Task: estimate the DFT (PBEsol) result for BeHg$_4$Te$_5$ in #82 (ε$_{biax}$ = +1.6% in the (001) plane).
Answer: E(ε) − E(0) 2.176 meV/atom and mean in-plane normal stress in the tension-positive convention 0.701 GPa

Q: What does PET-OMAD-S (machine-learned potential) give for Zr2Ta3Cr in R-3m (+2.4% uniaxial strain along [1-100], other dimensions held)?
A: The E(ε) − E(0) is 5.866 meV/atom and the tension-positive uniaxial stress is 4.238 GPa.

Task: estimate the WC result for W in Im-3m (-2.25% uniaxial strain along [111]) (remark: doubtful).
Answer: E(ε) − E(0) 11.21 meV/atom

Q: What does PET-OMat-S (machine-learned potential) give for beta-Ga$_2$Se$_3$ in #9 (+1.8% shear deformation between [100] and [010])?
A: The E(ε) − E(0) is 0.525 meV/atom and the shear stress is 0.369 GPa.

Q: What does PET-MAD-S 1.6 (machine-learned potential) give for SiSn in #156 (ε$_{biax}$ = -2.25% in the (0001) plane)?
A: The E(ε) − E(0) is 11.05 meV/atom and the mean in-plane normal stress in the tension-positive convention is -2.996 GPa.

Task: estimate the DFT (r2SCAN) result for Zr$_5$Si$_4$ in #166 (ε$_{biax}$ = +2.25% in the (0001) plane) (remark: doubtful).
Answer: E(ε) − E(0) 6.331 meV/atom

Q: What does EAM (force field) give for PtCu5Al4 in P3m1 (-3.6% biaxial strain in the (0001) plane)?
A: The E(ε) − E(0) is 20.32 meV/atom and the mean in-plane normal stress in the tension-positive convention is -6.736 GPa.

Q: What does MACE-MPA-0 (machine-learned potential) give for Hf$_4$WN$_4$ in #87 (ε$_{biax}$ = +2.4% in the (100) plane)?
A: The E(ε) − E(0) is 17.20 meV/atom and the mean in-plane normal stress in the tension-positive convention is 8.900 GPa.

Task: estimate the MACE-MPA-0 (machine-learned potential) result for LaNiO2 in P4/mmm (+2.4% uniaxial strain along [001]).
Answer: E(ε) − E(0) 2.716 meV/atom and tension-positive uniaxial stress 2.297 GPa

Task: estimate the DFT (PBEsol) result for Zr$_2$MoGe$_2$ in #127 (ε$_{biax}$ = +1% in the (100) plane).
Answer: E(ε) − E(0) 2.387 meV/atom and mean in-plane normal stress in the tension-positive convention 2.248 GPa

Task: estimate the DFT (r2SCAN) result for CdZn$_4$O$_5$ in #71 (+1.5% [010] uniaxial strain).
Answer: E(ε) − E(0) 0.994 meV/atom and tension-positive uniaxial stress 2.030 GPa

Q: What does EAM (force field) give for Au6CuAl2 in C2/m (+3.6% biaxial strain in the (001) plane)?
A: The E(ε) − E(0) is 12.50 meV/atom and the mean in-plane normal stress in the tension-positive convention is 3.512 GPa.

Task: estimate the DFT (PBEsol) result for Cd$_2$Ge$_3$O$_8$ in #12 (uniaxially strained by +2.4% along [100], zero transverse strain).
Answer: E(ε) − E(0) 4.379 meV/atom and tension-positive uniaxial stress 5.336 GPa

Q: What does PET-MAD-S 1.6 (machine-learned potential) give for delta′-Ti$_2$N in #141 (+2.4% [001] uniaxial strain)?
A: The E(ε) − E(0) is 5.475 meV/atom and the tension-positive uniaxial stress is 5.903 GPa.

Task: estimate the SevenNet-0+D3(BJ) (machine-learned potential) result for YScO$_3$ in #62 (uniaxially strained by +1.5% along [100], zero transverse strain).
Answer: E(ε) − E(0) 2.741 meV/atom and tension-positive uniaxial stress 4.712 GPa

Task: estimate the DFT (PBEsol) result for MgRhCo$_2$C in #123 (ε$_{biax}$ = +2.25% in the (001) plane).
Answer: E(ε) − E(0) 15.61 meV/atom and mean in-plane normal stress in the tension-positive convention 9.506 GPa

Task: estimate the PET-OMat-S (machine-learned potential) result for Mn$_2$CoInN in #123 (ε$_{biax}$ = +2% in the (001) plane).
Answer: E(ε) − E(0) 3.866 meV/atom and mean in-plane normal stress in the tension-positive convention 2.140 GPa

Q: What does DFT (PBEsol) give for Hg$_4$SrAs$_2$ in #166 (-1.6% [11$\bar{2}$0] uniaxial strain) (remark: doubtful)?
A: The E(ε) − E(0) is 0.560 meV/atom.

Task: estimate the MEAM (force field) result for Co$_8$Pt in #139 (+1% [110] uniaxial strain).
Answer: E(ε) − E(0) 0.610 meV/atom and tension-positive uniaxial stress 1.653 GPa

Q: What does GFN1-xTB (tight binding) give for SnGe$_5$ in #11 (ε$_{biax}$ = +1.5% in the (001) plane)?
A: The E(ε) − E(0) is 4.027 meV/atom and the mean in-plane normal stress in the tension-positive convention is 1.703 GPa.

Q: What does MACE-MPA-0 (machine-learned potential) give for MoCo$_5$ in #65 (ε$_{biax}$ = +1.5% in the (100) plane)?
A: The E(ε) − E(0) is 4.638 meV/atom and the mean in-plane normal stress in the tension-positive convention is 4.146 GPa.

Q: What does EAM (force field) give for Ti$_4$WCu$_3$ in #123 (-4.5% (100) biaxial strain, out-of-plane dimension fixed)?
A: The E(ε) − E(0) is 59.65 meV/atom and the mean in-plane normal stress in the tension-positive convention is -15.27 GPa.

Q: What does DFT (r2SCAN) give for Sc$_2$ZrNiCu$_2$Al$_3$ in #38 (ε$_{biax}$ = +2.25% in the (100) plane) (remark: doubtful)?
A: The E(ε) − E(0) is 2.960 meV/atom.

Q: What does DFT (LDA) give for Bi3S4 in R-3m (-1.6% biaxial strain in the (0001) plane) (remark: doubtful)?
A: The E(ε) − E(0) is 3.491 meV/atom.